{"compound": "TiNb₃C₄", "space_group": "Pm-3m", "method": "DFT (PBEsol)", "ρ [g cm⁻³]": 7.230, "mean nearest-neighbour distance [Å]": 2.207, "unit cell dimension a [Å]": 4.415, "mean Ti–neighbor distance (6 nearest neighbors) [Å]": 2.207, "mean Nb–neighbor distance (6 nearest neighbors) [Å]": 2.207}